Computed values

CuAsTe (#62)
functional: DFT (r2SCAN)
magnetic moment per atom: 0.00 μB/atom

ThSnTe₃ (#62)
functional: r2SCAN+rVV10
magnetic moment per atom: 0.00 μB/atom

Na2CuV2O8 (P21)
functional: r2SCAN+U
atomic volume: 13.2 Å³ per atom

(11-22) Ta₆CN₂ surface (#149)
functional: DFT-PBEsol
surface energy: 3.40 J/m²